Task: estimate the vdW-DF-cx result for BaCa$_3$Cu$_2$Pt$_6$ [R3m, #160].
Answer: density of states within about 0.4 eV of the Fermi energy 0.459 states/eV per atom

Task: estimate the r²SCAN result for Ag$_6$CuNi$_3$Ru$_6$ [Fmm2, #42] (sheared by +6.75% between the [001] and [100] axes).
Answer: density of states within about 0.4 eV of the Fermi energy 0.977 states/eV per atom, ΔE vs. the undeformed cell 10.49 meV per atom and shear stress 3.405 GPa

Task: estimate the r²SCAN result for Al$_4$Cu$_2$NiPt [Pmmm, #47].
Answer: density of states within about 0.4 eV of the Fermi energy 0.235 states/eV per atom and energy per atom referenced to the P4/mmm atomic arrangement 10.69 meV per atom

Task: estimate the AM05 result for Ca3Sc2O7 [I4/mmm] (remark: doubtful: the average over energy may be far from the value at the Fermi level itself, and can even change the other way).
Answer: density of states within about 0.4 eV of the Fermi energy 0.842 states/eV per atom

Q: What does BLYP give for CoFe$_2$Ga$_4$Ir$_4$Ni$_3$Zr$_2$ [Fmm2, #42]?
A: The density of states within about 0.4 eV of the Fermi energy is 0.601 states/eV per atom, the electron spin polarization in an energy window around E$_F$ is -35.46 % and the maximum site-projected spin moment is 2.592 μB.

Q: What does r²SCAN give for Fe$_6$PdPt [Cm, #8] (remark: doubtful: it relaxed to a cell whose proportions differ from the given one's by over 8%)?
A: The density of states within about 0.4 eV of the Fermi energy is 0.695 states/eV per atom, the electron spin polarization in an energy window around E$_F$ is -63.25 % and the maximum site-projected spin moment is 3.108 μB.

Task: estimate the r²SCAN result for Au$_2$InSn [Cm, #8].
Answer: density of states within about 0.4 eV of the Fermi energy 0.382 states/eV per atom

Q: What does HSE06 give for Cu$_7$W$_6$ [R$\bar{3}$m, #166]?
A: The density of states within about 0.4 eV of the Fermi energy is 0.481 states/eV per atom.